DFT results

crystal  space group  system  functional  remark  result
SbB₃N₄  P4̄m2  -  mBEEF  -  volume 8.2 Å³ per atom
Sc₄BiAs₂Te  Cmmm  -  DFT (PBEsol)  -  volume 22.6 Å³ per atom
InAl2PAs2  Imm2  -  HSE06 hybrid DFT  -  calculated smallest direct gap 2.391 eV
Ti6Cd2Cu  Fmmm  +0.75% uniaxial strain along [010]  r2SCAN meta-GGA  without LO-TO splitting  highest zone-center phonon frequency 283 cm⁻¹
Mg₅Y  Cmmm  +3.6% shear strain between [001] and [100]  PET-OMAD-S (machine-learned potential)  -  energy relative to the unstrained cell 3.010 meV/atom; shear stress 1.121 GPa
Na₂MgZrSe₄  P2/m  -  r2SCAN meta-GGA  -  shortest distance from Se to its first shell of neighbours 2.688 Å; longest distance from Se to its first shell of neighbours 3.017 Å
AlB2-type CrB₂  P6/mmm  +1.5% biaxial strain in the (11-20) plane  HSE06 hybrid DFT  -  lowest optical phonon at the zone centre (negative if imaginary) 404.3 cm⁻¹
AgYSn₂  P4/mmm  -  HSE06 hybrid DFT  -  formation energy -0.49 eV per atom
MgCd₂Zn₃S₆  Pmm2  -  PET-OMAD-S+D3(BJ) (machine-learned potential)  -  volume 20.9 Å³ per atom
Ga₂SeTe₂  Cc  -  DFT (PBEsol)  -  lowest optical phonon at the zone centre (negative if imaginary) 36.52 cm⁻¹
SrZn₂As₂  P3̄m1  on the lattice of SrZn2P2  HSE06@PBE  -  calculated smallest direct gap 1.480 eV
ordered Al₀.₈Ga₀.₂N  Immm  -1.2% biaxial strain in the (001) plane  r²SCAN+D4  -  calculated smallest direct gap 4.194 eV
TiAgAl₂  P6̄m2  -  PET-OMAD-S (machine-learned potential)  -  elastic constant C44 84.98 GPa; Poisson's ratio (Hill average) 0.210; longitudinal speed of sound in a polycrystal 5.734 km/s; transverse speed of sound in a polycrystal 3.472 km/s; elastic Debye temperature 453.2 K
YGaF₆  Fm3̄m  -  DFT (PBEsol)  -  bulk modulus 95 GPa
YPt5Te  P4/mmm  -  r2SCAN meta-GGA  doubtful: two programs disagree under PBEsol  lattice constant c 7.774 Å
In₅PAs₃Sb  Imm2  -  r²SCAN0  -  calculated smallest direct gap 1.023 eV
Ca₂PdPtH₈  C2/m  -  r2SCAN meta-GGA  -  hole mass (harmonic mean over directions) 0.630 m_e; highest zone-centre vibration of the computed cell 2165 cm⁻¹; energy of mixing from CaPtH4 and CaPdH4 in the Immm structure 0.146 meV/atom
CdHg₃Zn₂Se₆  P1  -  DFT (PBEsol)  doubtful: differences from other cells or methods may come from unequal k-meshes, smearings or other settings  shear modulus (Hill average) 18.05 GPa; Young's modulus (Hill average) 48.86 GPa; highest zone-centre vibration of the computed cell 211.3 cm⁻¹
CsSnGaF₆  P1  -  DFT (PBEsol)  -  formation energy -2.60 eV per atom
Sr2AgIn3  Cm  -  HSE06 hybrid DFT  doubtful: it includes the strain energy of another functional's geometry  formation energy -0.47 eV per atom
AlSb  P63/mmc  -  TM  -  density of states within about 0.2 eV of the Fermi level 0.348 states/eV per atom; mean Fermi velocity 7.978 10⁵ m/s
CsRbSn₂O₃  R3̄m  at 4.5 GPa  DFT (PBEsol)  -  calculated band gap 0.51 eV
delta-HfN  -  +5.4% shear strain between [001] and [110]  HSE06 hybrid DFT  -  density of states within about 0.2 eV of the Fermi level 0.250 states/eV per atom; mean Fermi velocity 12.64 10⁵ m/s; energy relative to the unstrained cell 13.01 meV/atom; shear stress 7.233 GPa
Ta₂NbAsP₂  Cc  -  DFT (PBEsol)  -  bulk modulus 204 GPa
In8NP7  P-4m2  -  r²SCAN+D4  -  calculated band gap 0.36 eV
HfTaNi₄Si₄  Cmmm  at 5 GPa  r²SCAN+rVV10  -  density of states within about 0.2 eV of the Fermi level 0.514 states/eV per atom
Cs₂Rb₂MgCd₃P₄  Fmm2  -  r2SCAN meta-GGA  -  mean distance from Cd to its 4 nearest neighbours 2.724 Å
SrLaPSe  R3m  -0.8% biaxial strain in the (0001) plane  DFT-LDA  -  calculated band gap 0.86 eV
Na3In2GaO6  P-31m  -2% uniaxial strain along [0001]  GW (G0W0@r²SCAN)  -  calculated band gap 4.25 eV
GdAgTe2  P-421m  -  MACE-MPA-0+D3(BJ) (machine-learned potential)  -  shear modulus (Hill average) 23.71 GPa; Young's modulus (Hill average) 60.02 GPa; elastic constant C11 65.07 GPa; elastic constant C12 29.62 GPa; elastic constant C13 33.18 GPa; elastic constant C33 62.31 GPa
BaLaAgS₃  Cmcm  +3% uniaxial strain along [001]  HSE06 hybrid DFT  -  lattice constant a 4.234 Å; lattice constant b 13.67 Å; lattice constant c 11.12 Å; density 4.956 g/cm³; mean distance to the nearest neighbour 2.703 Å; shortest distance from S to its first shell of neighbours 2.534 Å
In₃GaAl₂N₆  P3m1  -  GW (G0W0@PBEsol)  -  calculated smallest direct gap 1.416 eV